First-principles data

According to r2SCAN+rVV10, Cs$_2$Sc$_2$PaTe$_6$ in No. 12 has a mean Bader charge (Cs) of 0.78 e, a mean Bader charge (Sc) of 1.71 e, a mean Bader charge (Pa) of 1.92 e and a mean Bader charge (Te) of -1.15 e. At the r2SCAN level, SrNi12B6 in R-3m shows a mean Bader charge (Sr) of 1.42 e, a mean Bader charge (Ni) of 0.02 e and a mean Bader charge (B) of -0.28 e.